Task: estimate the PET-OMat-S+D3(BJ) (machine-learned potential) result for the (010) surface plane of monoclinic Cs2Ge3Te5 (space group C2/m) (t_film = 8.7 Å).
Answer: surface formation energy 0.27 J/m²